{"formula": "interstitial H in amorphous InGaZnO4", "case": "168-atom sample no. 5", "xc": "DD-PBE0 + transition-state theory with r2SCAN prefactors", "remark": "a learned potential made the glass; the activation energy is too high, to judge by measurements", "log10 of the defect's diffusivity in cm²/s (charge +1, at 100 °C)": -17.4}
{"formula": "interstitial H in amorphous In2O3 (in cells of 150 atoms)", "case": "150-atom cell, configuration 3", "xc": "r2SCAN + transition-state theory", "remark": "a learned potential made the glass; the activation energy is too high, to judge by measurements on In-Ga-Zn oxides", "log10 of the defect's diffusivity in cm²/s (charge +1, at 100 °C)": -17.9, "log10 of the defect's diffusivity in cm²/s (charge +1, at 200 °C)": -14.7, "log10 of the defect's diffusivity in cm²/s (charge +1, at 300 °C)": -12.6, "log10 of the defect's diffusivity in cm²/s (charge +1, at 400 °C)": -11.1}